First-principles data

orthorhombic barium monoferrite (space group #36) was studied in r²SCAN+U, where its calculated absorption onset offset E_onset − Eg equals 0.02 eV, its optical anisotropy Δn (589 nm) equals 0.018 and its refractive index at 589 nm equals 2.16.
BaMnPF (space group P4/nmm) (gap: HSE06, wavelength: 248, thickness: 500) was studied in an independent-particle absorption spectrum (r²SCAN, shifted to HSE06's gap), where its calculated absorption onset offset E_onset − Eg equals 0.01 eV, its refractive index at 248 nm equals 2.42 and its optical anisotropy Δn (248 nm) equals 0.413.